Computed values

With r2SCAN meta-GGA, we obtain for Au1 Pd1 Rh1 Zr1 in Pmmm, #47 a N(EF) of 0.14 per eV per atom.

With r2SCAN meta-GGA, we obtain for ZrTiSbAs in P63mc a N(EF) of 0.34 per eV per atom.

Calculations on Ag1 Cu3 in C2/m, #12 with r2SCAN meta-GGA yield a N(EF) of 0.27 per eV per atom.

With r2SCAN meta-GGA, we obtain for Mo2CoRh in Pmmm a N(EF) of 0.52 per eV per atom.

With r2SCAN meta-GGA, we obtain for Zr2SnSb2 in P4/mbm a N(EF) of 0.50 per eV per atom.

With r2SCAN meta-GGA, we obtain for ordered Ti₂Se₂.₅S₀.₅ in C2/m, #12 a N(EF) of 0.40 per eV per atom.

With r2SCAN meta-GGA, we obtain for Sr2Zn3In in Fmmm a N(EF) of 0.68 per eV per atom.

Calculations on CaAgSi in Imm2 with r2SCAN meta-GGA yield a N(EF) of 0.26 per eV per atom.

Calculations on Ca1 Mg5 Ni2 in Immm, #71 with r2SCAN meta-GGA yield a N(EF) of 0.57 per eV per atom.

With r2SCAN meta-GGA, we obtain for Au2 Pt1 Sr6 in Pnnm, #58 a N(EF) of 0.36 per eV per atom.

With r2SCAN meta-GGA, we obtain for Au3 Cu2 La3 in Cmcm, #63 a N(EF) of 0.72 per eV per atom.

With r²SCAN+rVV10, we obtain for Rb2 Se6 Ti1 U2 in C2/m, #12 a N(EF) of 0.24 per eV per atom.